Simulation summary

Crystal; System; Theory; Remark; Result
amorphous In-Ga-O with In:Ga = 2:1; 48 In atoms, pristine, quenched model 6; LAK on r2SCAN geometries; "such values missed their lab check, which had only other elements; a learned potential made the glass"; "mean size of the quadrupole coupling C_Q of ¹¹⁵In (over all) 203 MHz; mean size of the quadrupole coupling C_Q of ¹¹⁵In (over the 20 bonded to 5 O) 204 MHz; mean size of the quadrupole coupling C_Q of ¹¹⁵In (over the 26 bonded to 6 O) 204 MHz"
a-InGaZnO (In:Ga:Zn = 1:4:1); 12 In atoms, pristine, quenched model 3; r2SCAN with semicore states; "such values missed their lab check, which had only other elements; a learned potential made the glass"; "mean size of the quadrupole coupling C_Q of ¹¹⁵In (over all) 225 MHz; mean size of the quadrupole coupling C_Q of ¹¹⁵In (over the 8 bonded to 5 O) 266 MHz; mean size of the quadrupole coupling C_Q of ¹¹⁵In (over the 4 bonded to 6 O) 142 MHz"